Ba2Pt6SiAs (R-3m) was studied in DFT-r2SCAN, where its colour CIELAB (L*) equals 74, its colour CIELAB (a*) equals 0.00, its colour CIELAB (b*) equals -1 and its colour CIELAB (C*) equals 1.
HfCoAl3 (Pnma) was studied in DFT-r2SCAN, where its colour CIELAB (L*) equals 73, its colour CIELAB (a*) equals 3, its colour CIELAB (b*) equals -4 and its colour CIELAB (C*) equals 5.
Within r2SCAN+rVV10, AgTe (C2/m) is found to have a colour CIELAB (L*) of 74, a colour CIELAB (a*) of -5, a colour CIELAB (b*) of 14 and a colour CIELAB (C*) of 15.
Within DFT-r2SCAN, Ba2Ag3ZnIn4 (P-4m2) is found to have a colour CIELAB (L*) of 85, a colour CIELAB (a*) of -1, a colour CIELAB (b*) of 15 and a colour CIELAB (C*) of 15.
Within DFT-r2SCAN, Mg2RuSi2 (C2/m) is found to have a colour CIELAB (L*) of 73, a colour CIELAB (a*) of 2, a colour CIELAB (b*) of 0.00 and a colour CIELAB (C*) of 2.
Within DFT-r2SCAN, Sc5MgIr4 (P4/mmm) is found to have a colour CIELAB (L*) of 77, a colour CIELAB (a*) of 3, a colour CIELAB (b*) of 17 and a colour CIELAB (C*) of 18.
Sc3Pd12Cu (P4/mmm) was studied in DFT-r2SCAN, where its colour CIELAB (L*) equals 80, its colour CIELAB (a*) equals -3, its colour CIELAB (b*) equals -8 and its colour CIELAB (C*) equals 9.
Sc5IrPt2 (Pbam) was studied in DFT-r2SCAN, where its colour CIELAB (L*) equals 74, its colour CIELAB (a*) equals 2, its colour CIELAB (b*) equals 8 and its colour CIELAB (C*) equals 8.
Within DFT-r2SCAN, Sc3Ru2PdIn3 (P-62m) is found to have a colour CIELAB (L*) of 76, a colour CIELAB (a*) of 1, a colour CIELAB (b*) of -2 and a colour CIELAB (C*) of 2.
NbVNi2 (P4/mmm) was studied in DFT-r2SCAN, where its colour CIELAB (L*) equals 80, its colour CIELAB (a*) equals 1, its colour CIELAB (b*) equals 4 and its colour CIELAB (C*) equals 4.
Within DFT-r2SCAN, AgSnSe2 (R-3m) is found to have a colour CIELAB (L*) of 73, a colour CIELAB (a*) of 3, a colour CIELAB (b*) of 12 and a colour CIELAB (C*) of 13.
Within r2SCAN+rVV10, Y6RuTe2 (P-62m) is found to have a colour CIELAB (L*) of 74, a colour CIELAB (a*) of -3, a colour CIELAB (b*) of 2 and a colour CIELAB (C*) of 4.
Within DFT-r2SCAN, CaPdAuGa2 (P4/nmm) is found to have a colour CIELAB (L*) of 87, a colour CIELAB (a*) of -2, a colour CIELAB (b*) of 10 and a colour CIELAB (C*) of 10.
Ti3PtN (R-3c) was studied in DFT-r2SCAN, where its colour CIELAB (L*) equals 75, its colour CIELAB (a*) equals -1, its colour CIELAB (b*) equals 3 and its colour CIELAB (C*) equals 3.
Within DFT-r2SCAN, SrPdAu4 (F-43m) is found to have a colour CIELAB (L*) of 80, a colour CIELAB (a*) of 7, a colour CIELAB (b*) of 6 and a colour CIELAB (C*) of 9.
Within DFT-r2SCAN, Zr2Se (C2/m) is found to have a colour CIELAB (L*) of 73, a colour CIELAB (a*) of 2, a colour CIELAB (b*) of 6 and a colour CIELAB (C*) of 7.
Sc4PtZn3 (P4/mmm) was studied in DFT-r2SCAN, where its colour CIELAB (L*) equals 74, its colour CIELAB (a*) equals 1, its colour CIELAB (b*) equals 7 and its colour CIELAB (C*) equals 7.
Within DFT-r2SCAN, Ca2Pd4Ga3 (Cmce) is found to have a colour CIELAB (L*) of 81, a colour CIELAB (a*) of 0.00, a colour CIELAB (b*) of 9 and a colour CIELAB (C*) of 9.
NiPtZn2 (Pmmn) was studied in DFT-r2SCAN, where its colour CIELAB (L*) equals 80, its colour CIELAB (a*) equals -1, its colour CIELAB (b*) equals 2 and its colour CIELAB (C*) equals 2.
Within DFT-r2SCAN, Ag2Ga5Al5 (C2/m) is found to have a colour CIELAB (L*) of 95, a colour CIELAB (a*) of 0.00, a colour CIELAB (b*) of 0.00 and a colour CIELAB (C*) of 0.00.
Within DFT-r2SCAN, Cs3Pb4F12 (Im-3m) is found to have a colour CIELAB (L*) of 22, a colour CIELAB (a*) of -2, a colour CIELAB (b*) of -10 and a colour CIELAB (C*) of 10.
Rh2IrPd (R-3m) was studied in DFT-r2SCAN, where its colour CIELAB (L*) equals 92, its colour CIELAB (a*) equals -1, its colour CIELAB (b*) equals 4 and its colour CIELAB (C*) equals 4.
CaScTaIr2 (I-4m2) was studied in DFT-r2SCAN, where its colour CIELAB (L*) equals 72, its colour CIELAB (a*) equals -2, its colour CIELAB (b*) equals 3 and its colour CIELAB (C*) equals 4.
MgPt2Zn3 (P6/mmm) was studied in DFT-r2SCAN, where its colour CIELAB (L*) equals 84, its colour CIELAB (a*) equals -1, its colour CIELAB (b*) equals 6 and its colour CIELAB (C*) equals 6.